1. HfTaGe [No. 69]: r²SCAN ρ(300 K) 32.2 micro-ohm cm
2. Mg6GaAl [Amm2]: r²SCAN ρ(300 K) 11.3 micro-ohm cm
3. HfZrMoZn [P4mm]: GGA-PBEsol ρ(300 K) 28.6 micro-ohm cm
4. Y2Pt3AuAl2 [No. 156], keeping the Y2Pt3NiAl2 lattice: r²SCAN ρ(300 K) 19.0 micro-ohm cm
5. Y2NiMg [P4/mmm]: GGA-PBEsol (remark: doubtful) ρ(300 K) 27.6 micro-ohm cm
6. Nb3VCN2 [No. 71]: r²SCAN ρ(300 K) 47.4 micro-ohm cm
7. MgY3O [No. 47]: GGA-PBEsol ρ(300 K) 33.3 micro-ohm cm
8. SrTiPd2Al [I-4m2]: r²SCAN ρ(300 K) 113.5 micro-ohm cm
9. ordered Zr0.5Ti0.5VN [No. 6]: GGA-PBEsol ρ(300 K) 62.2 micro-ohm cm
10. YRuSi [No. 129], keeping the YNiSi lattice: GGA-PBEsol ρ(300 K) 31.5 micro-ohm cm
11. TiW [No. 38]: r²SCAN ρ(300 K) 27.5 micro-ohm cm
12. Nb2WAlC2 [P63mc]: GGA-PBEsol ρ(300 K) 53.4 micro-ohm cm
13. BaRh2Sn [No. 166]: GGA-PBEsol ρ(300 K) 33.3 micro-ohm cm
14. MgScTi [No. 156]: GGA-PBEsol ρ(300 K) 124.7 micro-ohm cm
15. LaNi3Ag2 [No. 65]: GGA-PBEsol ρ(300 K) 19.4 micro-ohm cm
16. Ta4Mo3 [No. 191]: r²SCAN ρ(300 K) 52.3 micro-ohm cm
17. VAl2 [No. 65], keeping the TiAl2 lattice: GGA-PBEsol ρ(300 K) 42.8 micro-ohm cm
18. HfRhSi2 [Pmn21]: r²SCAN ρ(300 K) 67.0 micro-ohm cm
19. tetragonal SrCuO2, under uniaxial strain of +3.6% in the [110] direction, other dimensions fixed: GGA-PBEsol ρ(300 K) 14.7 micro-ohm cm
20. HfTaAg [No. 129]: r²SCAN ρ(300 K) 29.2 micro-ohm cm
21. ScZrN [P-6m2]: r²SCAN ρ(300 K) 44.9 micro-ohm cm
22. Ag3Al5 [No. 35]: GGA-PBEsol ρ(300 K) 7.8 micro-ohm cm
23. Hf4C3O [No. 65]: GGA-PBEsol ρ(300 K) 14.0 micro-ohm cm
24. Ti2NbZn [Fm-3m]: GGA-PBEsol ρ(300 K) 44.9 micro-ohm cm
25. Sr2AuCu [No. 38]: GGA-PBEsol ρ(300 K) 14.4 micro-ohm cm
26. Sc3NiCu2 [No. 123]: GGA-PBEsol ρ(300 K) 20.6 micro-ohm cm
27. Sc3S2 [No. 166], under uniaxial strain of +2.4% in the [0001] direction, other dimensions fixed: GGA-PBEsol ρ(300 K) 91.8 micro-ohm cm
28. SnPtGe [No. 216]: r²SCAN ρ(300 K) 18.7 micro-ohm cm
29. PtGe2 [No. 225]: GGA-PBEsol (remark: doubtful: two programs disagree under PBEsol) ρ(300 K) 21.2 micro-ohm cm [measured: PtGe2 (Pnnm): resistivity = 28.2 μΩ cm]
30. HfTiMoZn [No. 216]: r²SCAN ρ(300 K) 42.6 micro-ohm cm
31. ZrPtPd2 [Cmcm]: GGA-PBEsol ρ(300 K) 17.2 micro-ohm cm
32. TiZn2Ga [No. 123], keeping the VZn2Ga lattice: GGA-PBEsol ρ(300 K) 8.4 micro-ohm cm